DFT results

Mg<sub>5</sub>Pt<sub>6</sub>Al in Immm, neutral antisite Pt on the Mg sublattice (site 2 of 3), supercell of 24 atoms by GGA-PBEsol -> density of electronic states g(E) within roughly 0.4 eV on either side of the Fermi level 0.256 states/eV per atom
MgLa2Ni3Sb4 in P-4m2, neutral Ni vacancy (5-fold site), 30-atom cell by HSE06 hybrid DFT -> density of electronic states g(E) within roughly 0.4 eV on either side of the Fermi level 0.283 states/eV per atom
Sn<sub>8</sub>Ge<sub>7</sub>Si in P1, Pb incorporated on the Sn sublattice (site 3 of 8), 1/16 substitution by HSE06 hybrid DFT -> density of electronic states g(E) within roughly 0.4 eV on either side of the Fermi level 0.064 states/eV per atom
SrAgCuGe<sub>2</sub> in I-4m2 by GGA-PBEsol -> density of electronic states g(E) within roughly 0.4 eV on either side of the Fermi level 0.325 states/eV per atom
HfTe<sub>4</sub> in P4/mcc by DFT-LDA -> density of electronic states g(E) within roughly 0.4 eV on either side of the Fermi level 0.280 states/eV per atom
VW in Pm-3m, Mo substituting for V, 1 in 16 by r2SCAN meta-GGA -> density of electronic states g(E) within roughly 0.4 eV on either side of the Fermi level 0.824 states/eV per atom
Y<sub>2</sub>GaTe in R-3m by GGA-PBEsol -> density of electronic states g(E) within roughly 0.4 eV on either side of the Fermi level 0.459 states/eV per atom
Sr<sub>2</sub>Zn<sub>4</sub>GaSn<sub>3</sub> in P-4m2, neutral vacancy on the Sr sublattice, supercell of 30 atoms by HSE06 hybrid DFT -> density of electronic states g(E) within roughly 0.4 eV on either side of the Fermi level 0.257 states/eV per atom
Rh<sub>7</sub>Ni in Fm-3m, Cu incorporated on the Ni sublattice, 1/4 substitution by r2SCAN meta-GGA -> density of electronic states g(E) within roughly 0.4 eV on either side of the Fermi level 1.185 states/eV per atom, spin polarization near the Fermi level -9.43 %, total spin moment per cell 11.48 μB, largest atomic spin magnetic moment 1.167 μB
LaIrSiN in P4/nmm, Sb incorporated on the Si sublattice, 1/8 substitution by BEEF-vdW -> density of electronic states g(E) within roughly 0.4 eV on either side of the Fermi level 0.329 states/eV per atom
Yb<sub>2</sub>PdIr<sub>3</sub> in R-3m by GGA-PBEsol (remark: doubtful: two programs disagree under PBEsol) -> density of electronic states g(E) within roughly 0.4 eV on either side of the Fermi level 4.577 states/eV per atom, mixing energy relative to YbIr<sub>2</sub> and YbPd<sub>2</sub> in the Fd-3m structure 33.70 meV per atom
Ni<sub>2</sub>CuAl<sub>3</sub> in P2<sub>1</sub>/m, neutral antisite Al on the Ni sublattice (site 1 of 2), supercell of 24 atoms by r2SCAN meta-GGA -> density of electronic states g(E) within roughly 0.4 eV on either side of the Fermi level 0.238 states/eV per atom